Simulation summary

InSr2NaAs2Te in C2/m by r²SCAN+rVV10 -> ΔH_f -1.20 eV per atom
In2Mg3Si3O12 in P21/c by DFT-r2SCAN -> ΔH_f -2.75 eV per atom
Pa3TlO8 in R-3m by r²SCAN+rVV10 -> ΔH_f -3.46 eV per atom
SnZnHf2Sb2 in P-4m2 by DFT-r2SCAN -> ΔH_f -0.34 eV per atom
β-MnTe2O5 by r²SCAN+U -> ΔH_f -1.43 eV per atom
Ni11Ge2BTe3 in Amm2 by DFT-r2SCAN -> ΔH_f -0.13 eV per atom
Zn2Be4SeS5 in Cm by r²SCAN+rVV10 -> ΔH_f -1.09 eV per atom
Bi2SeS2 in R-3m by HSE06+D3 -> ΔH_f -0.34 eV per atom
ZnPt8Ti7Si8 in F-43m by DFT-r2SCAN -> ΔH_f -0.94 eV per atom
dilead trioxide in R-3 by DFT-r2SCAN -> ΔH_f -1.08 eV per atom; vs expt.: Pb2O3 (P21/c): formation enthalpy = -491.7 kJ/mol (298 K)
metavanadic acid in P21/c by r²SCAN+U+rVV10 -> ΔH_f -1.89 eV per atom
V12O13 in R-3 by DFT-r2SCAN -> ΔH_f -2.33 eV per atom
Ti2W3N6 in P63/mcm by DFT-r2SCAN -> ΔH_f -1.07 eV per atom
HfZn2Sr4BaN6 in P4/nmm by DFT-PBEsol -> ΔH_f -0.85 eV per atom
Na7Cu2Ag2TlAs4 in P1 by r²SCAN+rVV10 -> ΔH_f -0.39 eV per atom
Cu4Si4As4SeS3 in Cm by DFT-HSE06 -> ΔH_f -0.35 eV per atom